Simulation summary

## Ir2 S7 (Pmmn)
r²SCAN+rVV10 results
density ρ: 5.19 g/cc
energy relative to the most stable decomposition products: 22 meV per atom
cohesive energy: 4.43 eV/atom

## Os2 Ta2 Tb1 (I4/mmm)
DFT (r2SCAN) results
density ρ: 14.72 g/cc
energy relative to the most stable decomposition products: 6 meV per atom
DOS at E_F: 0.52 per eV per atom

## As1 Cu5 Pt6 (Immm)
DFT (r2SCAN) results
density ρ: 15.73 g/cc
energy relative to the most stable decomposition products: 35 meV per atom
cohesive energy: 4.90 eV/atom
DOS at E_F: 0.37 per eV per atom

## Er1 Ge1 Zn1 (P63/mmc)
DFT (r2SCAN) results
density ρ: 8.63 g/cc
energy relative to the most stable decomposition products: 49 meV per atom
DOS at E_F: 0.43 per eV per atom

## Zn3In2Te6 (C2)
r²SCAN+rVV10 results
density ρ: 5.71 g/cc
energy relative to the most stable decomposition products: 14 meV per atom
cohesive energy: 2.79 eV/atom

## Na2HPO3·5H2O (Pmn21)
DFT (r2SCAN) results
density ρ: 1.73 g/cc
energy relative to the most stable decomposition products: 9 meV per atom
cohesive energy: 3.81 eV/atom

## CsCl-type magnesia
r²SCAN+rVV10 results
density ρ: 3.75 g/cc
energy relative to the most stable decomposition products: 813 meV per atom
cohesive energy: 4.56 eV/atom
experimental value: MgO (Fm-3m): cohesive energy = 1000 kJ/mol; MgO (magnesia, Fm-3m): density = 3.58 g/cm³

## Co1 Zr4 (I4/mmm)
DFT (r2SCAN) results
density ρ: 6.85 g/cc
energy relative to the most stable decomposition products: 35 meV per atom
cohesive energy: 5.59 eV/atom
DOS at E_F: 1.05 per eV per atom